First-principles data

Ge₃Si₇C₂ (space group Cm), C-site S (next to 2 Ge and 2 Si), sublattice concentration 1/6 | DFT (LDA) (remark: doubtful: it includes the strain energy of another functional's geometry) | substitution energy -0.83 eV
YInSe3 (space group R3m), As substituting for Se (next to 1 In), 1 in 21 | r2SCAN+rVV10+SOC (remark: doubtful: it includes the strain energy of another functional's geometry) | substitution energy 2.40 eV
GaAlPAs (space group P3m1), P-site Ge, sublattice concentration 1/9 | DFT-PBEsol | substitution energy 1.86 eV
cubic Cu₃N, Cu-site Sb, sublattice concentration 1/24 | DFT-HSE06 (remark: doubtful) | substitution energy 2.86 eV
Heusler Co₂MnGa, Ga-site Au, sublattice concentration 1/8 | DFT-PBEsol | substitution energy 2.19 eV
Mg2AgGaTe4 (space group I-42m), Al substituting for Ga, 1 in 4 | DFT-HSE06 (remark: doubtful: it includes the strain energy of another functional's geometry) | substitution energy -0.43 eV
Rb₂Sb₂SSe₃ (space group P1), Se-site Bi (site 2 of 3), sublattice concentration 1/12 | DFT-PBEsol | substitution energy 2.17 eV
Hf3ZrO8 (space group Pm), P substituting for O (site 2 of 8), 1 in 16 | DFT-HSE06 (remark: doubtful: it includes the strain energy of another functional's geometry) | substitution energy 8.20 eV
Al₇PAs₆ (space group Cm), P-site Sb, sublattice concentration 1/5 | r2SCAN+D4 | substitution energy 1.21 eV
hexagonal TiB₂, Ti-site Re, sublattice concentration 1/8 | DFT (LDA) (remark: doubtful: it includes the strain energy of another functional's geometry) | substitution energy 3.15 eV
Hf₂TiNbSi₈ (space group Pm), Hf-site Zr (site 1 of 2), sublattice concentration 1/4 | r2SCAN+SOC (remark: doubtful: it includes the strain energy of another functional's geometry) | substitution energy -0.30 eV
MgRh₃In₂ (space group P-3m1), In-site Zn, sublattice concentration 1/12 | r2SCAN+rVV10+SOC | substitution energy 0.54 eV
Ba₂Nb₅O₉ (space group P4/mmm), Ba-site K, sublattice concentration 1/4 | vdW-DF-C09 (remark: doubtful: it includes the strain energy of another functional's geometry) | substitution energy 1.87 eV
SrPdPt2O6 (space group Cmmm), Bi substituting for Pd, 1 in 4 | DFT-HSE06 (remark: doubtful: it includes the strain energy of another functional's geometry) | substitution energy 0.97 eV
Ba₃ZrTi₂O₉ (space group Amm2), O-site H (next to 1 Ti), sublattice concentration 1/18 | DFT-r2SCAN | substitution energy 4.76 eV
Pd7Cu4Ga (space group P-3m1), Pt substituting for Pd (next to 6 Cu and 8 Pd), 1 in 21 | DFT-r2SCAN | substitution energy -0.02 eV
Fr₂NaTlCl₆ (space group Fm-3m), Na-site Li, sublattice concentration 1/4 | DFT-HSE06 | substitution energy 0.26 eV
Pb₃O₄ (space group Pbam), O-site Br (3-fold site), sublattice concentration 1/16 | r2SCAN+rVV10 (remark: doubtful: it includes the strain energy of another functional's geometry) | substitution energy 2.39 eV
Hf₂Ti₂GeSi₇ (space group C2), Ge-site As, sublattice concentration 1/4 | DFT-r2SCAN | substitution energy -0.44 eV
InGa₄N₅ (space group Imm2), N-site O (next to 2 Ga and 2 In), sublattice concentration 1/15 | r2SCAN+D3(BJ)-ATM (remark: doubtful: it includes the strain energy of another functional's geometry) | substitution energy -1.45 eV
MgZnSn₂As₄ (space group I-4), Mg-site Bi, sublattice concentration 1/5 | DFT-r2SCAN | substitution energy 3.06 eV
MgCd6ZnSe8 (space group P-42m), S substituting for Se (next to 3 Cd and 1 Mg), 1 in 16 | rev-vdW-DF2 (remark: doubtful: it includes the strain energy of another functional's geometry) | substitution energy -0.32 eV
LuAlNb₂O₈ (space group P1), Nb-site Ta (6-fold site), sublattice concentration 1/6 | DFT-r2SCAN | substitution energy -0.64 eV
rock salt CdSe, Cd-site Zr, sublattice concentration 1/27 | PET-OMat-S (machine-learned potential) | substitution energy -2.11 eV
TiMoCu (space group P4/nmm), Hf substituting for Ti, 1 in 8 | MACE-MPA-0 (machine-learned potential) | substitution energy 0.13 eV
rhombohedral BaBiO₃ (space group R-3), Bi-site Al (site 1 of 2), sublattice concentration 1/8 | DFT (LDA) (remark: doubtful: it includes the strain energy of another functional's geometry) | substitution energy -4.05 eV
TaFe₄Rh (space group F-43m), Fe-site Ru, sublattice concentration 1/16 | PET-OMat-S (machine-learned potential) | substitution energy 0.42 eV
BaSr₃Sb₂O (space group I4mm), O-site Cl, sublattice concentration 1/5 | SevenNet-l3i5 (machine-learned potential) | substitution energy 2.11 eV
LiCd₂InTe₄ (space group I-42m), In-site Sn, sublattice concentration 1/4 | PBEsol+D3 (remark: doubtful) | substitution energy 0.94 eV
RuTlF6 (space group R-3), Co substituting for Ru, 1 in 4 | DFT-PBEsol | substitution energy 1.86 eV
InGa₄Al₃As₈ (space group Pm), Ga-site Cd (site 4 of 4), sublattice concentration 1/16 | DFT-PBEsol (remark: doubtful) | substitution energy 1.02 eV
TiPd2 (space group I4/mmm), As substituting for Pd, 1 in 18 | MACE-MPA-0 (machine-learned potential) | substitution energy -0.04 eV